Computed values

Formula  Symmetry  Case  Functional  Remark  Result
ordered Mg0.5Cd0.25Zn0.25O(100) surface  #121  t_film = 9.4 Å  r2SCAN  -  surface energy 2.6 J/m2
ordered BaTe0.25Se0.75  #229  -  WC  doubtful: it includes the strain energy of another functional's geometry  energy of mixing from BaTe and BaSe in the Pm-3m structure 27.23 meV/atom